Computed values

transition-state theory on optB88-vdW//r2SCAN+rVV10 predicts that the reaction [C4H9S]* + MoCp2H2 → H* + [C4H9S]MoH(C5H5)2 (MoCp2H2 = bis(cyclopentadienyl)dihydridomolybdenum) at a full inhibitor layer of butanethiol (bound by BuSH → C4H9S* + ½ H2; 5.6 per nm²), less one molecule per cell, on clean TiN (100) facet (1.78 nm² supercell, gas pressure 10 Pa) (remark: not checked against measurements; a higher saddle may lie on the way; from a constrained structure, not a true saddle; the reference layer relaxed to a lower form; with estimated vibrations) has an Arrhenius Ea of the reaction from the adsorbed state at 250 °C of 2.73 eV, a log10 of the forward rate constant from the adsorbed state (s⁻¹) at 250 °C of -14.0 and a log10 of the reaction probability per impingement at T = 250 °C of -25.7.
transition-state theory on r2SCAN+rVV10 gives the reaction O-H* + RuCp2 → O-Ru(C5H5)* + CpH (RuCp2 = bis(cyclopentadienyl)ruthenium) at a full inhibitor layer of bis(dimethylamino)dimethylsilane (bound by SiMe2(NMe2)2 + H* → SiC4H12N* + C2H7N; 2.1 per nm²), less one molecule per cell, on amorphous SiO2 with 4.1 OH/nm² (1.45 nm² supercell, gas pressure 10 Pa) (remark: not checked against measurements; one patch of a glass that a learned potential made; the reference layer relaxed to a lower form; the slab has a lower form; with estimated vibrations) an Arrhenius Ea of the reaction from the adsorbed state at 250 °C of 2.27 eV, a base-10 logarithm of the Arrhenius A factor for reaction from the adsorbed precursor state in s⁻¹ at 250 °C of 11.6, a log10 of the forward rate constant from the adsorbed state (s⁻¹) at 250 °C of -10.3, a log10 kr (reverse reaction, kr in s⁻¹) at 250 °C of 5.0, an Arrhenius activation energy for desorption of the gaseous product at 250 °C of 1.15 eV and a lg(A/s⁻¹), desorption of the gaseous product, T = 250 °C of 18.0.
transition-state theory on rev-vdW-DF2//r2SCAN+rVV10 gives the reaction OH* + PhPO3H2 → C6H6O3P* + H2O (PhPO3H2 = phenylphosphonic acid) on amorphous Al2O3 with 7.2 OH per nm² (1.11 nm² cell, gas at 10 Pa) (remark: this method missed its lab check on sticking probabilities; includes a surface proton's move; one patch of a glass that a learned potential made; the slab has a lower form; with estimated vibrations) an Arrhenius Ea of the reaction from the adsorbed state at 250 °C of 0.56 eV and a log10 of the forward rate constant from the adsorbed state (s⁻¹) at 250 °C of 8.9.
transition-state theory on rev-vdW-DF2//r2SCAN+rVV10 predicts that the reaction Mo(PhEt)2 → Mo(PhEt)* + PhEt (Mo(PhEt)2 = bis(ethylbenzene)molybdenum) at a full inhibitor layer of butanal (bound by butanal → C4H8O*; 0.9 per nm²) on NH2/NH-terminated amorphous Si3N4 (4.3 NH2/nm², 4.3 NH/nm²) (1.16 nm² supercell, gas pressure 10 Pa) (remark: not checked against measurements; crowded by its periodic images; from a constrained structure, not a true saddle; its edge-sharing tetrahedra may be unusually reactive; one patch of a glass that a learned potential made; the slab has a lower form; with estimated vibrations) has an Arrhenius Ea of the reaction from the adsorbed state at 250 °C of 1.51 eV and a log10 of the forward rate constant from the adsorbed state (s⁻¹) at 250 °C of -3.5.
transition-state theory on r2SCAN+rVV10 gives the reaction Hf(NMe2)4 → HfC8H24N4(H)* (in which the surface's O-H bond parts, with what it took from the surface in brackets; Hf(NMe2)4 = tetrakis(dimethylamido)hafnium) at a full inhibitor layer of (diethylamino)trimethylsilane (bound by SiMe3(NEt2) + H* → SiC3H9* + C4H11N; 2.5 per nm²) on amorphous HfO2 with 6.7 OH per nm² (1.19 nm² cell, gas at 10 Pa) (remark: not checked against measurements; one patch of a glass that a learned potential made; with estimated vibrations) an Arrhenius Ea of the reaction from the adsorbed state at 250 °C of 0.25 eV, a base-10 logarithm of the Arrhenius A factor for reaction from the adsorbed precursor state in s⁻¹ at 250 °C of 11.0, a log10 of the forward rate constant from the adsorbed state (s⁻¹) at 250 °C of 8.6 and a log10 of the forward rate per site in s⁻¹ at 250 °C, ignoring the reverse reaction of -2.1.
transition-state theory on rev-vdW-DF2//r2SCAN+rVV10 predicts that the reaction HfCl4 → HfCl3* + Cl* at a full inhibitor layer of 2,2,6,6-tetramethyl-3,5-heptanedione (enol) (bound by Hthd → C11H19O2* + ½ H2; 1.9 per nm²), less one molecule per cell, on bare Ru(0001) surface (1.57 nm² supercell, gas pressure 10 Pa) (remark: not checked against measurements; with estimated vibrations) has an Arrhenius Ea of the reaction from the adsorbed state at 250 °C of 0.19 eV, a log10 of the forward rate constant from the adsorbed state (s⁻¹) at 250 °C of 11.3, a log10 kr (reverse reaction, kr in s⁻¹) at 250 °C of 11.4 and a log10 of the forward rate per site in s⁻¹ at 250 °C, ignoring the reverse reaction of 4.1.
transition-state theory on r2SCAN+rVV10 predicts that the reaction HfCp(NMe2)3 → C11H22HfN3* + H* (by C-H scission; HfCp(NMe2)3 = (cyclopentadienyl)tris(dimethylamido)hafnium) at a full inhibitor layer of butyl(dimethylamino)dimethylsilane (bound by SiMe2(nBu)(NMe2) → SiC8H20N* + ½ H2; 2.0 per nm²), less one molecule per cell, on bare W(110) (1.48 nm² cell, gas at 10 Pa) (remark: not checked against measurements; from a constrained structure, not a true saddle; the top may be a constrained point on the way into the layer; with estimated vibrations) has an Arrhenius Ea of the reaction from the adsorbed state at 250 °C of 0.37 eV, a base-10 logarithm of the Arrhenius A factor for reaction from the adsorbed precursor state in s⁻¹ at 250 °C of 12.1, a log10 of the forward rate constant from the adsorbed state (s⁻¹) at 250 °C of 8.5, a log10 kr (reverse reaction, kr in s⁻¹) at 250 °C of -1.4 and a log10 of the reaction probability per impingement at T = 250 °C of -2.3.
transition-state theory on optB88-vdW//r2SCAN+rVV10 gives the reaction Ru(EtCp)2 → C14H17Ru* + H* (by C-H scission; Ru(EtCp)2 = bis(ethylcyclopentadienyl)ruthenium) at a full inhibitor layer of pivalic acid (bound by tBuCOOH → C5H9O2* + ½ H2; 3.4 per nm²) on bare Cu(111) (1.48 nm² cell, gas at 10 Pa) (remark: not checked against measurements; an unconfirmed saddle; the inhibitors move aside, over an unknown barrier; with estimated vibrations) an Arrhenius Ea of the reaction from the adsorbed state at 250 °C of 2.19 eV, a log10 of the forward rate constant from the adsorbed state (s⁻¹) at 250 °C of -7.2, a log10 kr (reverse reaction, kr in s⁻¹) at 250 °C of 12.1 and a log10 of the reaction probability per impingement at T = 250 °C of -19.6.
transition-state theory on ωB97M-V//r2SCAN+rVV10 predicts that the reaction O-H* + MoOCl4 → O-MoOCl3* + HCl on amorphous TiO2 with 4.1 OH/nm² (1.46 nm² supercell, gas pressure 10 Pa) (remark: r2SCAN+rVV10 missed its lab check on sticking probabilities; a lower path may exist; one patch of a glass that a learned potential made; with estimated vibrations) has an Arrhenius Ea of the reaction from the adsorbed state at 250 °C of 0.64 eV, a log10 of the forward rate constant from the adsorbed state (s⁻¹) at 250 °C of 6.5, a log10 kr (reverse reaction, kr in s⁻¹) at 250 °C of 5.2 and a log10 of the reaction probability per impingement at T = 250 °C of -0.4.
transition-state theory on r2SCAN+rVV10 predicts that the reaction C5H14NSi* + H2 → SiMe3(NMe2) + H* at a full inhibitor layer of (dimethylamino)trimethylsilane (bound by SiMe3(NMe2) → SiC5H14N* + ½ H2; 2.0 per nm²) on bare Mo(110) surface (1.54 nm² supercell, gas pressure 10 Pa) (remark: this method missed its lab check on layers' densities and losses) has an Arrhenius Ea of the reaction from the adsorbed state at 250 °C of 0.21 eV, a base-10 logarithm of the Arrhenius A factor for reaction from the adsorbed precursor state in s⁻¹ at 250 °C of 12.3, a log10 of the forward rate constant from the adsorbed state (s⁻¹) at 250 °C of 10.3, a log10 kr (reverse reaction, kr in s⁻¹) at 250 °C of 7.6, an Arrhenius activation energy for desorption of the gaseous product at 250 °C of 0.99 eV and a lg(A/s⁻¹), desorption of the gaseous product, T = 250 °C of 18.5.
transition-state theory on r2SCAN+rVV10 gives the reaction O-H* + MoCp2H2 → O-MoH2(C5H5)* + CpH (with that O pulled off the surface; MoCp2H2 = bis(cyclopentadienyl)dihydridomolybdenum) on Cu2O(100) surface bearing 5.6 bridging OH groups per nm², representing the native oxide of copper (1.43 nm² supercell, gas pressure 10 Pa) (remark: this method missed its lab check on sticking probabilities; with estimated vibrations) an Arrhenius Ea of the reaction from the adsorbed state at 250 °C of 1.75 eV, a base-10 logarithm of the Arrhenius A factor for reaction from the adsorbed precursor state in s⁻¹ at 250 °C of 12.1, a log10 of the forward rate constant from the adsorbed state (s⁻¹) at 250 °C of -4.8 and a log10 of the reaction probability per impingement at T = 250 °C of -12.6.
transition-state theory on ωB97M-V//r2SCAN+rVV10 predicts that the reaction HfCp2Cl2 → Hf(C5H5)2Cl* + Cl* (HfCp2Cl2 = dichlorobis(cyclopentadienyl)hafnium) on hydroxylated monoclinic ZrO2(-111), with 4.5 bridging OH per nm² (1.33 nm² cell, gas at 10 Pa) (remark: r2SCAN+rVV10 missed its lab check on sticking probabilities; includes a rearrangement of the surface) has an Arrhenius Ea of the reaction from the adsorbed state at 250 °C of 0.06 eV, a log10 of the forward rate constant from the adsorbed state (s⁻¹) at 250 °C of 11.8 and a log10 of the forward rate per site in s⁻¹ at 250 °C, ignoring the reverse reaction of 4.1.